DFT-PBEsol run on Sc2Pd3Al3 (P-4m2), +2.25% equibiaxial strain in (001) finished: V/N = 16.4 Å³ per atom